Computed values

AlB7N8 (Fmm2) was studied in r2SCAN+D3(BJ) (remark: doubtful), where its harmonic average of the effective mass of holes over crystal directions equals 1.309 m₀.

ordered In0.5Al0.5Sb (P3m1) (+2% uniaxial strain along [11-20]) was studied in PBEsol, where its harmonic average of the effective mass of holes over crystal directions equals 0.070 m₀, its strain energy Es equals 2.532 meV per atom and its σ (uniaxial, tension positive) equals 1.270 GPa.

Within AM05, titanium(IV) oxide(B) (C2/m) (+0.8% biaxial strain in the (001) plane) (remark: doubtful) is found to have a harmonic average of the effective mass of holes over crystal directions of 3.793 m₀. In experiments on unstrained TiO2 (anatase, I41/amd), the hole mass is 0.8 m_e.

Within PBEsol, Ag5NS4Cl2 (Amm2) is found to have a harmonic average of the effective mass of holes over crystal directions of 0.784 m₀, a polycrystalline shear modulus in the Voigt-Reuss-Hill approximation of 13.94 GPa, an E_VRH of 38.96 GPa, a Poisson's ratio (Voigt–Reuss–Hill average) of 0.398 and a longitudinal wave speed cL in a polycrystal of 3.867 km s⁻¹.